DFT results

single In atom adsorbed on Mo(100)
functional: RPBE
remark: the same calculation in r2SCAN+rVV10 missed its lab check on metal adatoms
adsorption energy from the free atom (negative if bound): -3.013 eV

Al- and Ta-codoped o-ZrO2 (Pca2₁), Al at 6.25% and Ta at 6.25% of the cation sublattice, (001) epitaxial film, biaxial strain of -2%, alloy modelled by one Zr28Al2Ta2O64 SQS, spatially uniform switching via a tetragonal structure
functional: DFT (LDA)
remark: the same calculation in r2SCAN+rVV10 missed its lab check; real films switch at far lower fields
intrinsic coercive field from the path's steepest slope (forward): 8.6 MV/cm
intrinsic coercive field from the path's steepest slope (backward): 10.3 MV/cm

bcc Fe [Im-3m], Ta_Fe
functional: DFT-PBEsol
remark: the same calculation in RPBE missed its lab check
relaxation volume: 7.4 Å³
slope of the formation energy with tensile biaxial strain in the (110) plane: -129 meV/%
slope of the formation energy with tensile strain under uniaxial stress along [100]: -32 meV/%

amorphous SiOₓ with x = 1.5 (modelled as Si44O66), one HF molecule
functional: r²SCAN+rVV10
remark: not checked against measurements; the glass is a bond-switching model; in some cells a lower path may be missing
barrier to permeation (highest point of the easiest path through the glass, relative to the free gas, median over 5 cells): 0.06 eV
barrier to permeation with zero-point energy (highest point of the easiest path through the glass, relative to the free gas, median over 5 cells): 0.14 eV
barrier to diffusion (highest point of the easiest path through the glass, relative to the lowest site, median over 5 cells): 0.69 eV
barrier to diffusion with zero-point energy (highest point of the easiest path through the glass, relative to the lowest site, median over 5 cells): 0.70 eV

HfZrO4 [Pc], H_i-W_Hf, total magnetic moment 2 μB for q = +1 and 1 μB for q = 0, metastable configuration at q = 0
functional: DFT-r2SCAN
remark: this method missed its lab check
transition level above valence band (+1/0): 4.09 eV
transition level below conduction band (+1/0): 0.38 eV

gaseous MnC16H40O8Sb2, the monomer of Mn2(C8H20O4Sb)4, from the P-1 structure with 1 formula unit per primitive unit cell
functional: rev-vdW-DF2
dipole moment: 0.60 D

amorphous In-Ga-Zn oxide (In:Ga:Zn = 1:4:1), Ga atom (bonded to 4 O; 3.57 Å from the defect) at an O vacancy (charge 0; the missing O was bonded to 3 Ga; nearest metals Ga at 1.5 Å, Ga at 1.6 Å, Ga at 2.6 Å, Ga at 3.5 Å and Zn at 3.5 Å)
functional: DFT-r2SCAN
remark: not checked against measurements; a learned potential made the glass; with the core hole its sign may differ
initial-state Ga 1s binding-energy shift (relative to its element's mean in the defect-free film): 0.07 eV
initial-state Ga 1s binding-energy shift (relative to the same atom without the defect): 0.51 eV

C6H6 on Rh(100)
functional: optB88-vdW//rev-vdW-DF2
remark: the same calculation in rev-vdW-DF2 missed its lab check
adsorption energy (negative if bound): -2.76 eV
formation energy (against CH4(g) and H2(g)): 3.52 eV

non-crystalline In–Ga–Zn oxide with [In]:[Ga]:[Zn] = 2:1:3, O atom (of a hydroxyl; neighbours Zn at 2.06 Å (which has 4 O), In at 2.28 Å (5 O), In at 2.38 Å (5 O); H at 0.981 Å; 0.98 Å from the defect) at interstitial H (charge +1; as a hydroxyl; nearest metals Zn at 2.4 Å, In at 2.7 Å, In at 2.7 Å, Zn at 2.9 Å and Zn at 3.0 Å)
functional: DFT-r2SCAN
remark: such values missed their lab check; a learned potential made the glass
quadrupole coupling C_Q of ¹⁷O: -5.68 MHz
field-gradient asymmetry η: 0.55

H at the Σ3 (112)[1-10] symmetric tilt grain boundary (coherent twin) in bcc W, interstitial, 8.13 solute atoms/nm²
functional: r²SCAN + Landauer transport
remark: this method missed its lab check on pure metals' clean boundaries; may not be converged
specific resistance added to the clean boundary's: 0.058 fΩ m²
specific resistance: 1.05 fΩ m²
mean electron reflection probability: 46.9 %
Landauer conductance per area: 0.4450 ×10¹⁵ S/m²

GaSb (F-43m) with Cd on 3.12% of the Ga sites (5.5×10²⁰ cm⁻³), periodic array of neutral dopants, at the undoped r2SCAN+rVV10 lattice, site symmetry -43m
functional: DFT-r2SCAN
remark: not checked against measurements
mean nearest-neighbor distance of Cd: 2.732 Å
displacement of Cd from the lattice site: 0.00 Å
mean nearest-neighbor distance of the replaced atom in the undoped host: 2.643 Å

α-GeSe [Pnma], interstitial Li, with the pure elements as reservoirs
functional: rev-vdW-DF2 with HSE06 band edges
remark: a lower state may be missing; not checked against measurements
formation energy with Fermi level in mid gap: -0.67 eV
most stable charge with Fermi level in mid gap: 1 e

an N dangling bond (backed by two Si) near the interface of Si3N4 on GaN(1-100), 1.5 Å into the amorphous Si3N4 from interface 1
functional: DFT-HSE06
remark: one site in one model; this method missed its lab check
vertical level above valence band of GaN (charge 0 to -1): 3.41 eV
relaxation energy after the vertical transition (charge 0 to -1): 1.06 eV
vertical level above valence band of GaN (charge -1 to 0): 1.42 eV
relaxation energy after the vertical transition (charge -1 to 0): 0.93 eV
mass-weighted displacement ΔQ between the charge states (0/-1): 2.3 amu^½ Å

(-111) HfF4, reaction HfH3* + F* → Hf vacancy + HfH3F(g) at a top Hf atom (originally bonded to 6 F), surface unit cell of 1.78 nm²
functional: HSE06-D3(BJ)//r²SCAN+rVV10
remark: not checked against measurements
desorption energy of the etch product: 3.57 eV

zinc-blende ZnSe [F-43m], vacancy of Se next to a vacancy of Zn, charge 0, atom: Se with 3 Zn at 2.38 to 2.40 Å, 2.3 Å from the defect
functional: r²SCAN ΔSCF
remark: such values missed their lab check, which had only other elements
core-level Se 3d binding-energy shift (relative to the perfect crystal): -0.76 eV
initial-state part of the Se 3d shift (relative to the perfect crystal): -0.80 eV
final-state (screening) part of the Se 3d shift (relative to the perfect crystal): 0.04 eV

freestanding ZnO thin film with (0001) orientation and 7 cation layers derived from the wurtzite structure (P63mc), 2×2 cell, with 2 × (OH⁻ added on the positive face and H⁺ added on the negative face), doped with 1 In for Zn and 1 N for O per 36 Å² cell, dopants in the outermost cation layer at the polarization's positive face
functional: r²SCAN+rVV10
remark: not checked against measurements
solution energy (taking up bixbyite In2O3 and NH3 and giving off wurtzite ZnO and H2O): 1.302 eV per In